Within transition-state theory on r²SCAN+rVV10, trichloro(cyclopentadienyl)hafnium adsorbed on a full inhibitor layer of butanethiol (bound by BuSH → C4H9S* + ½ H2; 5.7 per nm²), less one molecule per cell, on pristine Ru(0001) (1.57 nm² cell) (remark: not checked against measurements; with estimated vibrations) is found to have a log10 of the rate constant of molecular desorption in s⁻¹ (150 °C) of 12.1.
Within transition-state theory on ωB97M-V//r²SCAN+rVV10, tricarbonyl(trimethylenemethane)ruthenium adsorbed on a full inhibitor layer of (dimethylamino)trimethylsilane (bound by SiMe3(NMe2) + H* → SiC3H9* + C2H7N; 3.9 per nm²), less one molecule per cell, on a-Ta2O5 with an OH site density of 4.7 sites/nm² (1.27 nm² cell) (remark: not checked against measurements; one patch of a glass that a learned potential made; the slab has a lower form; with estimated vibrations) is found to have a log10 of the rate constant of molecular desorption in s⁻¹ (150 °C) of 12.7.
Within transition-state theory on HSE06-D3(BJ)//r²SCAN+rVV10, H2 adsorbed on a full inhibitor layer of butylphosphonic acid (bound by BuPO3H2 + OH* → PC4H10O3* + H2O; 3.4 per nm²) on amorphous SiO2 with 4.1 OH per nm² (1.45 nm² cell) (remark: r2SCAN+rVV10 missed its lab check on layers' densities and losses; one patch of a glass that a learned potential made; the slab has a lower form) is found to have a log10 of the rate constant of molecular desorption in s⁻¹ (150 °C) of 12.7, a log10 of the rate constant of molecular desorption in s⁻¹ (250 °C) of 12.9, a log10 of the rate constant of molecular desorption in s⁻¹ (350 °C) of 12.9 and a log10 of the rate constant of molecular desorption in s⁻¹ (450 °C) of 12.9.
Within transition-state theory on r²SCAN+rVV10, H2 adsorbed on a full inhibitor layer of aniline (bound by aniline → C6H6N* + ½ H2; 4.5 per nm²) on pristine (100) surface of TiN (1.78 nm² cell) (remark: this method missed its lab check on layers' densities and losses) is found to have a log10 of the rate constant of molecular desorption in s⁻¹ (150 °C) of 12.8.
Tricarbonyl(trimethylenemethane)ruthenium adsorbed on a full inhibitor layer of methanethiol (bound by MeSH → CH3S* + ½ H2; 6.1 per nm²) on bare Cu(111) (1.48 nm² cell) was studied in transition-state theory on r²SCAN+rVV10 (remark: not checked against measurements; with estimated vibrations), where its log10 of the rate constant of molecular desorption in s⁻¹ (150 °C) equals 12.9.
Within transition-state theory on HSE06-D3(BJ)//r²SCAN+rVV10, tricarbonyl(trimethylenemethane)ruthenium adsorbed on a full inhibitor layer of acetylacetone (enol) (bound by Hacac + OH* → C5H7O2* + H2O; 3.3 per nm²) on amorphous HfO2 with 6.7 OH per nm² (1.19 nm² cell) (remark: not checked against measurements; one patch of a glass that a learned potential made; with estimated vibrations) is found to have a log10 of the rate constant of molecular desorption in s⁻¹ (150 °C) of 12.0.
Tricarbonyl(1,3-cyclohexadiene)ruthenium adsorbed on a full inhibitor layer of acetylacetone (enol) (bound by Hacac + NH2* → C5H7O2* + NH3; 3.4 per nm²) on amorphous Si3N4 with 4.3 NH2 and 4.3 NH per nm² (1.16 nm² cell) was studied in transition-state theory on r²SCAN+rVV10 (remark: not checked against measurements; one patch of a glass that a learned potential made; the slab has a lower form; with estimated vibrations), where its log10 of the rate constant of molecular desorption in s⁻¹ (150 °C) equals 12.0.
Within transition-state theory on rev-vdW-DF2//r²SCAN+rVV10, H2 adsorbed on a full inhibitor layer of acetylacetone (enol) (bound by Hacac → C5H7O2* + ½ H2; 2.7 per nm²) on pristine W(110) (1.48 nm² cell) (remark: r2SCAN+rVV10 missed its lab check on layers' densities and losses) is found to have a log10 of the rate constant of molecular desorption in s⁻¹ (150 °C) of 12.8, a log10 of the rate constant of molecular desorption in s⁻¹ (250 °C) of 12.7, a log10 of the rate constant of molecular desorption in s⁻¹ (350 °C) of 12.6 and a log10 of the rate constant of molecular desorption in s⁻¹ (450 °C) of 12.6.
MoO2Cl2 adsorbed on a full inhibitor layer of hexamethyldisilazane (bound by SiMe3(NHSiMe3) + H* → SiC3H9* + SiC3H11N; 2.7 per nm²) on a-Al2O3 with an OH site density of 7.2 sites/nm² (1.11 nm² cell) was studied in transition-state theory on optB88-vdW//r²SCAN+rVV10 (remark: not checked against measurements; one patch of a glass that a learned potential made; the slab has a lower form; with estimated vibrations), where its log10 of the rate constant of molecular desorption in s⁻¹ (250 °C) equals 12.5.
PCl3 adsorbed on Si0.5Ge0.5(100)-(2×1) with the dangling bond of each dimer atom saturated by one Cl (1.22 nm² cell) was studied in transition-state theory on optB88-vdW//r²SCAN+rVV10 (remark: not checked against measurements; one random arrangement of the alloy), where its log10 of the rate constant of molecular desorption in s⁻¹ (150 °C) equals 12.5.
Within transition-state theory on r²SCAN+rVV10, (dimethylamino)trimethylsilane adsorbed on dimerized Si(100)-(2×1) surface saturated with one Cl atom per dimer atom (1.18 nm² cell) (remark: not checked against measurements) is found to have a log10 of the rate constant of molecular desorption in s⁻¹ (150 °C) of 12.6.
GaCl3 adsorbed on a full inhibitor layer of butanethiol (bound by BuSH → C4H9S* + ½ H2; 5.9 per nm²), less one molecule per cell, on bare Mo(110) (1.54 nm² cell) was studied in transition-state theory on optB88-vdW//r²SCAN+rVV10 (remark: not checked against measurements; with estimated vibrations), where its log10 of the rate constant of molecular desorption in s⁻¹ (150 °C) equals 11.1, its log10 of the rate constant of molecular desorption in s⁻¹ (250 °C) equals 12.1 and its log10 of the rate constant of molecular desorption in s⁻¹ (350 °C) equals 12.7.